## Ru(0001)-p(2×2)-O (θ = 1/4, hcp sites), Cl atom (in Cl3Hf; bonded to Hf, and to Ru of the surface; one of 2 alike) of the adsorbed product of the step HfCl4 → HfCl3* + Cl*, adsorbed at a surface density of 0.99 × 10¹⁴ per cm²
PBEsol ΔSCF on r2SCAN+rVV10 geometries results
remark: its lab check passed, but had no case like this; the product may have lower forms
binding energy of the Cl 2p3/2 photoemission line (zero at the Fermi level, calibrated using one measured line): 198.57 eV

## bare (0001) β-Si3N4, Cl atom (in BCl2; bonded to B) of reacted BCl3 (split into BCl2 (on N and Si) and Cl (on Si)), adsorbed at a surface density of 0.67 × 10¹⁴ per cm²
PBEsol ΔSCF on r2SCAN+rVV10 geometries results
remark: its lab check passed, but had no case like this; the surface is metastable, as it has a lower form; other products may be lower
chlorine 2p3/2 ionisation energy referred to the adsorbate-free surface's vacuum level after calibration against a single measured line: 206.26 eV